First-principles data

DFT-HSE06 gives a complex of a Zn-for-Ga substitution and a Hf-for-Ga substitution in β-Ga2O3 in C2/m, No. 12 (charge +1, spin 1/2, on the Ga site with 4 O at a mean 1.84 Å and the Ga site with 6 O at a mean 2.00 Å, about C1 symmetry, nucleus: Ga with 4 O at 1.81 to 1.90 Å, 1.9 Å from the atom with the most spin) a quadrupole coupling eQVzz/h of ⁶⁹Ga of 28.9 MHz, a field-gradient asymmetry η of 0.72, a net spin on the atom (in its Voronoi cell) of -0.005 electrons, a net s spin on the atom (in its PAW sphere) of -0.004 electrons, a net p spin on the atom (in its PAW sphere) of -0.008 electrons and a net d spin on the atom (in its PAW sphere) of 0.004 electrons.

DFT-HSE06 gives a complex of interstitial F and a Mn-for-Ga substitution in wurtzite GaN in P6_3mc, No. 186 (charge +2, spin 1/2, about Cs symmetry, nucleus: Ga with 4 N at 1.93 to 2.00 Å, 3.21 Å from the atom with the most spin, mean of 2 alike) (remark: may be spin-contaminated) a quadrupole coupling eQVzz/h of ⁶⁹Ga of 19.6 MHz, a field-gradient asymmetry η of 0.42, a net spin on the atom (in its Voronoi cell) of 0.005 electrons, a net s spin on the atom (in its PAW sphere) of 0.002 electrons and a net p spin on the atom (in its PAW sphere) of 0.003 electrons.

DFT-HSE06 gives Ga on Zr's site next to a vacancy of O in monoclinic ZrO2 in P21/c (charge 0, spin 1/2, on the O site with 3 Zr at a mean 2.09 Å, about C1 symmetry, nucleus: Ga with 5 O at 1.91 to 2.10 Å, part of the defect, 4.29 Å from the atom with the most spin) (remark: this charge is never the stable one) a quadrupole coupling eQVzz/h of ⁶⁹Ga of 28.9 MHz, a field-gradient asymmetry η of 0.13, a net spin on the atom (in its Voronoi cell) of 0.107 electrons, a net s spin on the atom (in its PAW sphere) of 0.021 electrons, a net p spin on the atom (in its PAW sphere) of 0.015 electrons and a net d spin on the atom (in its PAW sphere) of 0.004 electrons.

PBEsol on HSE06 geometries gives W on In's site next to interstitial F in InGaZnO4 in P2/m (Ga and Zn ordered in rows, charge +1, spin 1/2, on the In site with 6 O at a mean 2.19 Å, about Cs symmetry, nucleus: Ga with 5 O at 1.86 to 2.09 Å, 3.64 Å from the atom with the most spin) (remark: sensitive to the k-mesh) a quadrupole coupling eQVzz/h of ⁶⁹Ga of 20.8 MHz and a net spin on the atom (in its Voronoi cell) of 0.003 electrons.